First-principles data

[ωB97M-V/C-PCM//B3LYP-D4] wet-etch reaction in which HF in water breaks the Si-Si bond of silicon modeled as a SiF3-SiH(SiH3)2 cluster, explicit solvation by 3 further H2O, 1 mol dm⁻³ etchant, by an associative mechanism (remark: this method missed its lab check): ΔG(separated reactants → reactant complex) at 25 °C = 29.8 kJ/mol, activation free energy ΔG‡ from the isolated reactants to TS1 at 25 °C (H transfer with formation of the Si-F bond) = 39.2 kJ/mol, ΔG of the first intermediate (adduct) vs. separated reactants at 25 °C = 18.7 kJ/mol, Gibbs free energy of TS2 (Si–Si bond cleavage) relative to the separated reactants at 25 °C = 95.7 kJ/mol, free energy of intermediate 2, with the bond cleaved and a new group on the centre, relative to the isolated reactants at 25 °C = 85.4 kJ/mol, product-complex free energy at 25 °C, referenced to the free reactants = -71.1 kJ/mol